Calculated properties

According to r2SCAN meta-GGA, Au2InSn (Pm, no. 6) has a plasma energy of 7.61 eV, an rms electron group velocity at E_F of 12.1 ×10⁵ m/s, an electrical resistivity times electron MFP of 10.8 ×10⁻¹⁶ Ω m², a ħω_p,min of 6.96 eV, a max. plasma freq. of 8.26 eV and a resistivity × MFP along the best axis of 9.39 ×10⁻¹⁶ Ω m².

According to r2SCAN meta-GGA, AmO6Sr2V (Fm-3m, no. 225) has a wavelength of the reflectance dip of 600 nm and a reflectance at the dip of 7 %.

According to r²SCAN+rVV10, CsCuSe3U (Cmcm, no. 63) has a crystal density of 6.42 g cm⁻³.

At the HSE06 hybrid DFT level, CdNaO4V (Cmcm, no. 63) shows a calculated smallest direct band-gap energy E_g,dir of 4.70 eV and a calculated electronic band gap E_g with SOC included of 4.70 eV.